Simulation summary

r2SCAN meta-GGA predicts that Mg on Ti's site next to Nb on Ti's site in anatase TiO2 (space group I41/amd) has a binding energy Eb for Mg_Ti′′ + Nb_Ti^{•} ⇌ (Mg_Ti-Nb_Ti)′ (energy released on pairing) of 0.21 eV.